Calculated properties

monoclinic Ba$_{2}$ZnSi$_{2}$O$_{7}$ (#15) by r2SCAN → ratio of bulk to shear moduli (K/G) 2.33, longitudinal acoustic velocity 5.31 km/s, speed of sound (transverse waves) 2.77 km/s, v$_{m}$ 3.10 km/s, T$_{D}$ 376 K, minimum lattice thermal conductivity 1.0 W m⁻¹ K⁻¹
monoclinic Nb$_{6}$CP$_{2}$ (#12) by r2SCAN → reflectance at 450 nm 53 %, reflectance at 550 nm 54 %, reflectance at 633 nm 56 %, reflectance at 650 nm 57 %
tetragonal Ni$_{2}$Pt$_{3}$Zn (#123) by r2SCAN → D(E$_{F}$) with spin-orbit interaction 0.79 per eV per atom, E$_{coh}$ (SOC) 4.60 eV per atom
layered antiperovskite Li$_{7}$O$_{2}$Br$_{3}$ by r2SCAN → shear modulus 27.8 GPa, Young's modulus of elasticity 67.6 GPa, Poisson ratio 0.21, theoretical density 3.18 g cm⁻³, bulk modulus (K) 38.5 GPa, universal anisotropy factor A$_{U}$ 0.41
monoclinic CsSnSbS$_{3}$ (#11) by r2SCAN+rVV10 → average atomic basin volume of cesium from Bader analysis 35.2 Å3, average atomic basin volume of tin from Bader analysis 25.0 Å3, average atomic basin volume of antimony from Bader analysis 23.6 Å3, average atomic basin volume of sulfur from Bader analysis 29.9 Å3
monoclinic BiScO$_{3}$ (#12) by r2SCAN → conduction-band effective mass 0.98 m0
Nb2FeRuSb2 (Pm) by r2SCAN → magnetic moment 0.00 μ_B/atom
monoclinic Sr$_{2}$InSn$_{2}$ (#12) by r2SCAN → In 5s orbital occupancy per atom 1.3, occupied In 5s band center relative to the Fermi level -5.98 eV, In 5p orbital occupancy per atom 2.3, occupied In 5p band center relative to the Fermi level -3.20 eV, Sn 5s orbital occupancy per atom 1.6, occupied Sn 5s band center relative to the Fermi level -7.26 eV
orthorhombic Sc$_{4}$AuGeO (#63) by r2SCAN → Ge-site V$_{zz}$ -4.36 ×10²¹ V/m², quadrupole asymmetry parameter for germanium 0.08, size of the Ge NMR quadrupolar coupling C$_{Q}$ 20.6 MHz, highest NQR transition frequency for Ge 3.44 MHz, O-site V$_{zz}$ 3.43 ×10²¹ V/m², quadrupole asymmetry parameter for oxygen 0.01
tetragonal PtAg$_{3}$Au$_{12}$ (#123) by r2SCAN → absorption cross section per unit volume of a small sphere in water from 400 to 700 nm 30 μm²/μm³, absorption cross section per unit volume of a small sphere in water from 700 to 1350 nm 2.2 μm²/μm³
orthorhombic ScVAl (#74) by r2SCAN → T$_{N}$ 1280 K, magnetic ordering temperature in the mean-field approximation 1740 K, θ$_{CW}$ -399 K, magnon bandwidth W 467 meV, fastest spin-wave speed 97 km/s
Ba2AgZn (Amm2) by r2SCAN → elastic stiffness constant C$_{11}$ 31.9 GPa, elastic stiffness constant C$_{12}$ 22.8 GPa, elastic stiffness constant C$_{13}$ 20.0 GPa, elastic stiffness constant C$_{22}$ 27.6 GPa, elastic stiffness constant C$_{23}$ 14.2 GPa, elastic stiffness constant C$_{33}$ 21.8 GPa
rhombohedral CaScSe$_{2}$ (#166) by r2SCAN → mean atomic volume 22.8 Å³/atom
orthorhombic MgAg$_{2}$Au$_{3}$ (#65) by r2SCAN → enthalpy of formation -0.26 eV per atom
Y4RhAl (F-43m) by r2SCAN → absorption cross section per unit volume of a small sphere in water from 400 to 700 nm 16 μm²/μm³, absorption cross section per unit volume of a small sphere in water from 700 to 1350 nm 6.0 μm²/μm³
Ga17Al12 (I-43m) by r2SCAN → enthalpy of formation 0.11 eV per atom
rhombohedral As$_{16}$Te$_{3}$ (#166) by r2SCAN+rVV10 → Re(ε) at 633 nm 7.8, imaginary part of the dielectric function at 633 nm 35
Sr4MgRe2O12 (R-3m) by r2SCAN → Re 5d orbital occupancy per atom 3.8, centre of gravity of the occupied Re 5d states with respect to the top of the valence band -5.14 eV, O 2p orbital occupancy per atom 5.0, centre of gravity of the occupied O 2p states with respect to the top of the valence band -2.34 eV
Mn3ZnC (Pm-3m) by r2SCAN → average atomic basin volume of manganese from Bader analysis 11.7 Å3, average atomic basin volume of zinc from Bader analysis 16.8 Å3, average atomic basin volume of carbon from Bader analysis 10.6 Å3
tetragonal LaRh$_{2}$SnP (#129) by r2SCAN → La-site V$_{zz}$ 6.63 ×10²¹ V/m², quadrupole asymmetry parameter for lanthanum 0.00, size of the La NMR quadrupolar coupling C$_{Q}$ 33.0 MHz, highest NQR transition frequency for La 7.07 MHz, Sn-site V$_{zz}$ -12.4 ×10²¹ V/m², quadrupole asymmetry parameter for tin 0.00
orthorhombic SrCaBi$_{3}$ (#52) by r2SCAN+rVV10 → bulk modulus 41 GPa
orthorhombic Zr$_{3}$Rh$_{4}$P$_{4}$ (#71) by r2SCAN → interband imaginary permittivity ε″ at 0.5 eV 50, interband imaginary permittivity ε″ at 0.75 eV 37, interband imaginary permittivity ε″ at 1 eV 28, interband imaginary permittivity ε″ at 1.25 eV 22, interband imaginary permittivity ε″ at 1.5 eV 22, interband imaginary permittivity ε″ at 2 eV 23
beta-FeP$_{4}$ by r2SCAN → conduction-band effective mass 0.97 m0
TcBr2 (C2/m) by r2SCAN + spin-orbit coupling → valence-band spin splitting Δ$_{v}$ 0.00 meV, spin-splitting parameter α of the valence band 0.00 eV Å, spin splitting Δ$_{CB}$ 0.00 meV, SOC-induced spin-splitting parameter α (conduction band) 0.00 eV Å
BaYSn2 (P4/mmm) by r2SCAN → product of resistivity and electron mean free path along the least favourable axis 27.9 ×10⁻¹⁶ Ω m²
orthorhombic NbPt$_{2}$ (#71) by r2SCAN → interband imaginary permittivity ε″ at 0.5 eV 24, interband imaginary permittivity ε″ at 0.75 eV 24, interband imaginary permittivity ε″ at 1 eV 23, interband imaginary permittivity ε″ at 1.25 eV 24, interband imaginary permittivity ε″ at 1.5 eV 20, interband imaginary permittivity ε″ at 2 eV 23
monoclinic NbS$_{3}$ (#11) by r2SCAN+rVV10 → product of resistivity and electron mean free path along the least favourable axis 85.7 ×10⁻¹⁶ Ω m²
tetragonal Ba$_{2}$Fe$_{2}$As$_{4}$O$_{11}$ (#140) by r2SCAN+U → nearest-neighbour bond length d(As–O) 1.76 Å, nearest-neighbour bond length d(Fe–O) 1.79 Å, nearest-neighbour bond length d(Ba–O) 2.77 Å
SrPd2SnSb (P4/nmm) by r2SCAN → enthalpy of formation -0.81 eV per atom
Nb3SiS6 (P6322) by r2SCAN → CIELAB lightness L* 73, CIELAB red-green coordinate a* -2, b* (CIELAB color) 2, chroma (C*$_{ab}$) 3
monoclinic TlSb (#12), recoil-free γ-ray resonance absorption by antimony-121 by r2SCAN+rVV10 → chemical isomer shift of antimony with respect to InSb -2.16 mm/s, Sb quadrupole coupling constant 8.33 mm/s, Sb-site V$_{zz}$ -19.0 ×10²¹ V/m², quadrupole asymmetry parameter for antimony 0.36
tetragonal Ca$_{5}$Au$_{4}$In (#123) by r2SCAN → enthalpy of formation -0.77 eV per atom